{"compound": "Si4AsN3O2", "space_group": "P1, no. 1", "system": "P1 order with 46% unlike pairs", "method": "HSE06", "computed electronic band gap [eV]": 4.4}
{"compound": "WC-type ruthenium monoboride", "system": "at 4.5 GPa", "method": "LDA", "volume per atom [Å^3/atom]": 10}
{"compound": "SrNi2Sn2", "space_group": "I4/mmm, no. 139", "method": "SevenNet-0 (machine-learned potential)", "formation energy per atom [eV/atom]": -0.4}
{"compound": "NbVO5", "space_group": "P4/nmm, no. 129", "method": "HSE06", "computed minimum direct energy gap [eV]": 3.047}